Q: What does PBEsol with ACBN0's U's give for monoclinic AgO?
A: The mean U of the most electronegative anion's p shell by ACBN0 is 3.2 eV.